Within WC, TiRuTe (space group F-43m, #216) is found to have a formation energy per atom of -0.52 eV atom⁻¹.